First-principles data

Formula; Symmetry; Theory; Result
ZnSnF6; R-3; r2SCAN; "ρ 4.66 g cm⁻³; energy above the convex hull of competing phases -78 meV atom⁻¹; crystal binding energy relative to isolated atoms 3.94 eV atom⁻¹"
Na2YbHgAs2; Pmc21; r2SCAN; "ρ 6.80 g cm⁻³; crystal binding energy relative to isolated atoms 2.48 eV atom⁻¹; Fermi-level density of states 0.084 per eV per atom"
Pd2CuZn; P4/mmm; r2SCAN; "ρ 10.51 g cm⁻³; energy above the convex hull of competing phases 9 meV atom⁻¹; Fermi-level density of states 0.17 per eV per atom"
YPdZn; Pnma; r2SCAN; "ρ 7.44 g cm⁻³; energy above the convex hull of competing phases -40 meV atom⁻¹; crystal binding energy relative to isolated atoms 4.00 eV atom⁻¹; Fermi-level density of states 0.47 per eV per atom"
AgPbOBr; P4/nmm; r2SCAN+rVV10; "ρ 7.71 g cm⁻³; energy above the convex hull of competing phases 9 meV atom⁻¹; crystal binding energy relative to isolated atoms 3.50 eV atom⁻¹"
BaCuP; P-6m2; r2SCAN; "ρ 5.53 g cm⁻³; crystal binding energy relative to isolated atoms 3.99 eV atom⁻¹"
RbBa3As2H; Imm2; r2SCAN; "ρ 4.69 g cm⁻³; energy above the convex hull of competing phases 65 meV atom⁻¹; crystal binding energy relative to isolated atoms 3.12 eV atom⁻¹"
Ta5Sb4; I4/m; r2SCAN; "ρ 12.19 g cm⁻³; energy above the convex hull of competing phases -36 meV atom⁻¹; crystal binding energy relative to isolated atoms 5.76 eV atom⁻¹; Fermi-level density of states 0.39 per eV per atom"
NaLaGe2Se4; Cm; r2SCAN; "ρ 4.84 g cm⁻³; energy above the convex hull of competing phases 69 meV atom⁻¹; crystal binding energy relative to isolated atoms 3.95 eV atom⁻¹"
cesium silver antimony bromide; P-3m1; r2SCAN+rVV10; "ρ 4.73 g cm⁻³; energy above the convex hull of competing phases 12 meV atom⁻¹; crystal binding energy relative to isolated atoms 2.87 eV atom⁻¹"
Cs3Hg2Cl7; I4/mmm; r2SCAN+rVV10; "ρ 4.55 g cm⁻³; energy above the convex hull of competing phases -1 meV atom⁻¹; crystal binding energy relative to isolated atoms 2.73 eV atom⁻¹"
Bi3SbTe2Se4; R3m; r2SCAN+rVV10; "ρ 7.21 g cm⁻³; energy above the convex hull of competing phases 47 meV atom⁻¹; crystal binding energy relative to isolated atoms 2.93 eV atom⁻¹"